PdCuAl2 (Fm-3m, cubic)
functional: DFT-LDA
D(E) averaged from about 0.2 eV below to about 0.2 eV above EF: 0.202 states/eV per atom
average electron speed at the Fermi level: 12.02 10⁵ m/s

YGe2TaO8 (I-4m2)
functional: MACE-MPA-0 (machine-learned potential)
bulk elastic modulus: 186 GPa

La2S2Te (Immm)
functional: r²SCAN
mean atomic volume: 36.2 Å3/atom

RuRh4Al5 (P4/mmm, tetragonal), at the lattice parameters of RuCo4Al5
functional: SOGGA
D(E) averaged from about 0.2 eV below to about 0.2 eV above EF: 0.203 states/eV per atom